Crystal; Space group; Case; Functional; Remark; Result
Ti5Si3; P63/mcm, No. 193; randomly distributed Ti_Si substitutional defects, 6.2 defects per 100 lattice sites, i.e. 17% of the Si sublattice, static lattice, directionally averaged; PBEsol + Kubo-Greenwood; "not checked against measurements; may be somewhat high, as the method gives the perfect crystal a resistivity too; the host has few or slow carriers, so it may be off severalfold"; "residual resistivity ρ_0 169 micro-ohm cm; ρ_res/c (c = defect concentration) 27 μΩ cm per % of sites"
an isolated pair of neutral S and Lu atoms; -; lowest electronic state found, the interaction energy over the bare nuclei's repulsion; scalar-relativistic r²SCAN; not checked against measurements; "V(r)/[Z₁Z₂e²/(4πε₀r)] at a separation of 0.25 Å 0.161; V(r)/[Z₁Z₂e²/(4πε₀r)] at a separation of 0.3 Å 0.123; V(r)/[Z₁Z₂e²/(4πε₀r)] at a separation of 0.35 Å 0.0957; V(r)/[Z₁Z₂e²/(4πε₀r)] at a separation of 0.4 Å 0.0758; V(r)/[Z₁Z₂e²/(4πε₀r)] at a separation of 0.45 Å 0.0605; V(r)/[Z₁Z₂e²/(4πε₀r)] at a separation of 0.5 Å 0.0483"
monoclinic HfO2; P21/c, No. 14; Be atom occupying a Hf lattice site (Be_Hf); HSE06 hybrid DFT; this charge state isn't settled; "closest beryllium–oxygen distance, charge state +2 1.66 Å; Be dopant offset from the lattice site at q = +2 0.83 Å; closest beryllium–oxygen distance, charge state +1 1.58 Å; Be dopant offset from the lattice site at q = +1 1.00 Å; closest beryllium–oxygen distance, charge state -2 1.54 Å; Be dopant offset from the lattice site at q = -2 1.04 Å"
gas-phase dissociative ionization e⁻ + GeCl(OMe) → Ge(OMe)⁺ + Cl + 2 e⁻; -; -; CCSD(T)//ωB97X-D3(BJ); not checked against measurements; thermochemical reaction threshold ΔE(0 K) 10.73 eV
adsorbed titanium cluster of 2 atoms on clean MgO(100); -; lowest-energy 2D structure, lying flat; r²SCAN+rVV10; -; "minimum Ti–Ti distance within the cluster 2.16 Å; minimum distance to surface O atoms 1.99 Å; Bader charge transfer from the cluster to the support (positive when the cluster loses electrons) 0.06 e; net spin magnetisation of the cluster by Hirshfeld partitioning 1.6 μ_B; adhesion energy of the cluster to the support, without cluster relaxation energy (positive = attractive) 3.00 eV"
pristine Ru(0001); -; "surface Ru atom (bonded to H and 9 Ru; level with the adsorbate-free surface's top heavy atom; one of 2 alike) beside the adsorbed product of the step EtSH → SEt* + H* (EtSH dissociates at a bond to H), surface coverage 0.99 nm⁻²"; PBEsol ΔSCF on r²SCAN+rVV10 geometries; "its lab check passed, but had no case like this; the product may have lower forms"; "binding energy E_b of the ruthenium 3d5/2 level with respect to the Fermi energy after calibration to one experimental line 279.69 eV; Ru 3d5/2 BE shift from the substrate signal -0.30 eV"
the reaction CH3F* → CH3* + F* on Al/Ni-terminated NiAl(110); -; -; rev-vdW-DF2; -; "carbon-fluorine distance in the activated complex (bond being broken) 1.98 Å; modulus of the imaginary harmonic frequency of the transition structure on a rigid slab 371 1/cm; Bader charge on the adsorbate in the transition state (net) -0.49 e; zero-point energy correction to the forward activation energy -0.12 eV"
O3* dissociation into O2* + O* on the Rh(111) surface at an acac coverage of 1.9 nm⁻²; -; 1.57 nm² cell, acac: acetylacetonate; optB88-vdW//rev-vdW-DF2; "the same calculation in rev-vdW-DF2 missed its lab check on clean surfaces' barriers; the layer rearranges into a higher form than its reference, and a lower one may exist; no saddle, as the path falls straight to the products; a reactant or product has no intact minimum"; "highest energy on the proposed pathway, referenced to products adsorbed on separate slabs 2.35 eV; E_max of the proposed path vs. gas-phase reactant -3.06 eV"
gas-phase reaction Ti(NEt2)(OMe)3 → Ti(NEt2)(OMe)2 + OMe; -; -; a collision-limit estimate on r²SCAN-D4//PBE0-D3(BJ); not checked against measurements; "log10 k_∞ (s⁻¹), upper bound, 200 °C -24.9; log10 k_∞ (s⁻¹), upper bound, 300 °C -17.2; log10 k_∞ (s⁻¹), upper bound, 400 °C -11.7"
Ruddlesden-Popper Sr2TiO4; -; (001) film at -0.5% biaxial strain, space group I4/mmm, the ideal Ruddlesden-Popper cell's axes a ≤ b; DFT-LDA; the same calculation in PBEsol on the r2SCAN+rVV10 structure missed its lab check; "ε_∞ along a 5.16; electronic dielectric constant ε_∞ along b 5.16; optical-frequency dielectric constant for E ∥ c 4.84"
the gas-phase dissociation HOCl⁻ (in loosely held pieces) → OH⁻ + Cl; -; -; ωB97M-V//ωB97X-D3(BJ); not checked against measurements; dissociation energy D_0 2.64 eV
the reaction cyclo[CH2CH2CH2CHCH]* → cyclo[CH2CH2CHCHCH]* + H* on Mo(110); -; -; RPBE//rev-vdW-DF2; not checked against measurements; surface reaction energy ΔE, each adsorbate in its own cell -0.13 eV
methyl-functionalized amorphous SiO2 (model of SiOCH) with 2.8 Si-CH3/nm² and 1.4 OH/nm²; -; reaction O-H* + SiMe3Cl → O-SiMe3* + HCl (SiMe3Cl = chlorotrimethylsilane), surface cell area 1.45 nm²; rev-vdW-DF2//r²SCAN+rVV10; "r2SCAN+rVV10 missed its lab check on barriers; one patch of a glass that a learned potential made; the slab may have a lower form"; "ΔE‡ (from the adsorbed state) 1.33 eV; transition-state level, with the zero of energy at the separated reactants 0.75 eV"
a shorted capacitor of polar (Pca21) Hf0.5Zr0.5O2 (001) between W(110) electrodes; -; 8 cation planes thick, ordered alloy, bcc W strained to fit the film, abrupt single-domain model, polarization counted from cubic fluorite, with 1/2 O removed and 1/2 N added for each outermost cation at its top interface, polarized toward the top interface; r²SCAN+rVV10; the same calculation in HSE06 missed its lab check; "electron injection barrier at the electrode from which the polarization points away 1.51 eV; electron barrier height for polarization directed toward the interface 1.23 eV; hole barrier height for polarization directed away from the interface 3.10 eV; hole barrier height for polarization directed toward the interface 3.39 eV"
ZnInGaO4; R3m; Si on In's site, ordered model, charge +1, no free-carrier scattering, 1e20 defects/cm³; PBEsol (partly with r²SCAN force constants) + T-matrix and Boltzmann transport; "the same calculation in r2SCAN missed its lab check on dopants that give free carriers; the defect's scattering is probably a little low; the real, disordered material conducts heat much less well"; "in-plane (⊥ c) lattice thermal conductivity at room temperature 22.3 W/m·K; phonon thermal conductivity parallel to the c-axis at room temperature 17.2 W/m·K"
diamond cubic Si; Fd-3m; vacancy of Si next to interstitial Li, charge +1, spin 1, about Cs symmetry, nucleus: Si with 4 Si at 2.35 to 2.36 Å, 3.65 Å from the atom with the most spin, mean of 2 alike; DD-PBE0 on HSE06 geometries; the isotropic part lacks core polarization; "²⁹Si isotropic hf coupling (A_xx + A_yy + A_zz)/3 -6.98 MHz; A_dip(²⁹Si) (A∥ = A_iso + 2A_dip) -2.20 MHz"
rock-salt MgO with 8 Ca for Mg in 16 formula units; -; one quasi-random cell, stress-free, space group P1, pseudocubic axes a ≤ b ≤ c, single domain at 0 K and fixed strain; r²SCAN+rVV10 with PBEsol's Born charges and ε∞; "not checked against measurements; r2SCAN+rVV10 misses the rise in permittivity seen in real (Be,Mg)O films"; "a-axis relative permittivity between −1 and +1 MV/cm 31.3; P_ind at 1 MV/cm along the less polarizable of +a and −a 2.23 μC/cm²; stored energy density at 1 MV/cm along a (stiffer field polarity) 1.02 J/cm³; a-axis polarisation induced by a field of 1 MV/cm in the more polarisable sense 3.13 μC/cm²; stored energy density at 1 MV/cm along a (softer field polarity) 1.53 J/cm³"
amorphous mixed oxide of indium, gallium and zinc in the atomic proportions 2:1:3; -; "Zn atom (bonded to 5 O; to 6 O without the defect; 2.48 Å from the defect) at interstitial H (charge +1; as a hydroxyl; nearest metals Zn at 2.5 Å, In at 2.7 Å, In at 2.7 Å, In at 2.7 Å and Zn at 2.9 Å)"; r2SCAN meta-GGA; "such values missed their lab check; a learned potential made the glass; includes a lasting rearrangement of the glass"; "C_Q(⁶⁷Zn) 25.1 MHz; quadrupolar asymmetry parameter η_Q 0.14"
Ti(N(CH3)2)2NCl adsorbed on N/Ti-terminated TiN(100); -; -; r²SCAN+rVV10//rev-vdW-DF2; the same calculation in rev-vdW-DF2 missed its lab check; ΔE_form, energy zero set by solid Ti and CH4, NH3, HCl and H2 gases -1.83 eV
Si-terminated fluorite CoSi2(111) under a thin melt-quenched Ta layer; -; overlayer of 26 atoms/nm², averaged over 2 samples, substrate cut with its top layer 0.77 Å above the next (Co) layer, surface cell area 147 Å²; r2SCAN meta-GGA; "not checked against measurements; a learned potential made the layer; so thin a layer can crystallize, which makes the result depend on the cell"; "fraction of reflected electrons with conserved in-plane wavevector 0.38; interband share of electron reflection 0.52"
gas-phase ion-pair formation e⁻ + V(NMe2) → V⁺ + NMe2⁻ + e⁻; -; -; ωB97M-V//ωB97X-D3(BJ); "not checked against measurements; unsure, as CCSD(T) disagrees"; thermochemical reaction threshold ΔE(0 K) 8.94 eV
missing O atom with 2 F atoms added, near the boundary of amorphous HfO2 on amorphous In2O3; -; 0.0 Å from interface 1 on the amorphous HfO2 side; HISS; "one site in one model; a lower structure may be missing; includes a wider rearrangement of the stack; not checked against measurements"; "total binding energy with respect to 2 isolated F atoms (positive = stable), Fermi level at the a-In2O3 valence band edge 4.23 eV; total detachment energy of 2 F to free atoms, Fermi level at midgap of amorphous In2O3 7.19 eV; total detachment energy of 2 F to free atoms, Fermi level at the conduction band edge of amorphous In2O3 10.15 eV"
bare Pt(111) surface; -; one impact of a neutral 14.3 eV Xe atom, 45° off-normal incidence, aimed along a line 0.89 Å from one top-layer Pt atom and 1.11 Å from another, substrate temperature 0 K, depths relative to the highest substrate atom, negative above it; r²SCAN molecular dynamics; one trajectory, not a mean; "potential energy gain after 87.8 fs 6.78 eV; potential energy gain after 95.7 fs 4.10 eV; potential energy gain after 140.4 fs 3.79 eV; potential energy gain after 182.4 fs 4.65 eV; potential energy gain after 203.4 fs 4.19 eV; potential energy gain after 245.5 fs 4.46 eV"
gaseous SiH3(NHiPr); -; -; PBE0-D3(BJ); -; "dipole moment of the molecule, μ 1.26 D; E(HOMO) -6.77 eV; calculated HOMO-LUMO energy gap 6.54 eV; ZPVE 355.5 kJ mol⁻¹; absolute entropy at 298 K (standard state) 360 J/(mol K); harmonic IR peak position of the most intense band 962 1/cm"
OH-terminated amorphous Al2O3 (7.2 OH nm⁻²); -; "reaction O-H* + Mo(NtBu)2(NMe2)2 → O-Mo(NtBu)2(NMe2)* + HNMe2 (Mo(NtBu)2(NMe2)2 = bis(tert-butylimido)bis(dimethylamido)molybdenum) at a full inhibitor layer of aniline (bound by aniline + OH* → C6H6N* + H2O; 4.5 per nm²), less one molecule per cell,, 1.11 nm² periodic slab, gas held at 10 Pa"; transition-state theory on HSE06-D3(BJ)//r²SCAN+rVV10; "not checked against measurements; crowded by its periodic images; from a constrained structure, not a true saddle; one patch of a glass that a learned potential made; the final products' energy is unknown; the slab has a lower form; with estimated vibrations"; "log10 of the net turnover frequency in s⁻¹ at 150 °C, neglecting competing reactions -74.1; log10 of the net turnover frequency in s⁻¹ at 250 °C, neglecting competing reactions -61.0; log10 of the net turnover frequency in s⁻¹ at 350 °C, neglecting competing reactions -52.1"
amorphous mixed oxide of indium, gallium and zinc in the atomic proportions 4:1:1; -; In atom (bonded to 5 O at 2.10 to 2.24 Å), non-defective cell, melt-quench realization 4; r²SCAN with semicore states; "such values missed their lab check, which had only other elements; a learned potential made the glass"; QCC C_Q for In-115 285 MHz
F⁺ fragment ion production via e⁻ + CF3OCHF2 → CHF2OCF2 + F⁺ + 2e⁻ in the gas phase; -; parent molecule: difluoromethyl trifluoromethyl ether; B2GP-PLYP-D3(BJ)//ωB97X-D3(BJ); this method's mean absolute error is over its lab check's limit; thermochemical reaction threshold ΔE(0 K) 22.68 eV
aqueous cleavage of the Si-O bond of Si(OSi(OH)3)2(OH)-OSi(OH)3 (a cluster model of SiO2) by HF with H3O⁺; -; 3 additional explicit water molecules, 1 M preassociated etchant, associative pathway; PBE0-D3(BJ)/SMD//B3LYP-D4; this method missed its lab check; "Gibbs free energy of association of the separated reactants into the reactant complex at 25 °C 18.0 kJ mol⁻¹; Gibbs free energy of the first transition state (Si-F bond formation and H transfer) relative to the separated reactants at 25 °C 66.5 kJ mol⁻¹; relative Gibbs energy of the intermediate adduct (25 °C, separated reactants taken as zero) 54.2 kJ mol⁻¹; relative Gibbs energy of TS2 (Si-O cleavage and H transfer, 25 °C, separated reactants = 0) 60.3 kJ mol⁻¹; free energy of the product complex with respect to the isolated reactants at 25 °C 11.2 kJ mol⁻¹"
gas-phase reaction of RhCl(PF3) with CH4 giving the oxidative-addition product RhH(CH3)Cl(PF3); -; -; ωB97X-D3(BJ); -; "ΔS‡(298 K, 1 bar) from separated reactants on the triplet surface -115.3 J/(mol K); ZPE term in the triplet-channel enthalpy barrier referenced to infinitely separated reactants -8.3 kJ mol⁻¹"
gaseous Hf(MeCp)2; -; name: bis(methylcyclopentadienyl)hafnium; ωB97M-V//ωB97X-D3(BJ); "a ground state's spin is unsure; more diffuse functions might bind the anion more"; ΔE for anion relaxation from the neutral equilibrium structure -0.01 eV
H-covered 4H-SiC(0001) with bilayer steps; -; reaction NH2(g) + H* → NH3(g) (abstraction by a radical) at a surface C atom at a step's edge, 2.62 nm² cell; transition-state theory on ωB97M-V//r²SCAN+rVV10; r2SCAN+rVV10 missed its lab check on barriers; "log10(rate/s⁻¹) per free site from the gas at 1 Torr, 1100 °C 2.6; log10(rate/s⁻¹) per free site from the gas at 1 Torr, 1350 °C 2.9; log10(rate/s⁻¹) per free site from the gas at 1 Torr, 1600 °C 3.1"
the gas-phase ion-pair formation e⁻ + InMePh → InPh⁺ + CH3⁻ + e⁻; -; -; PBE0-D3(BJ)//ωB97X-D3(BJ); not checked against measurements; thermochemical reaction threshold ΔE(0 K) 8.34 eV